Crystal, Method, Remark, log₁₀ of the forward rate constant kf (s⁻¹) at 200 °C, log₁₀ of the forward rate constant kf (s⁻¹) at 300 °C, log₁₀ of the forward rate constant kf (s⁻¹) at 400 °C, "log₁₀(k_−1/s⁻¹), reverse step, per site with θ = 1 for each reacting adsorbate, T = 300 °C"
COH* dissociation into OH* and C* on Ru(101̄5), harmonic transition-state theory on r2SCAN+rVV10//rev-vdW-DF2, the same calculation in rev-vdW-DF2 missed its lab check on barriers, 8.8, 9.4, 9.9, 0.0
*MoO(N(CH₃)₂) → *Mo(N(CH₃)₂) + *O step on molybdenum (111), harmonic transition-state theory on rev-vdW-DF2, this method missed its lab check on barriers, 3.3, 5.0, 6.2, 7.2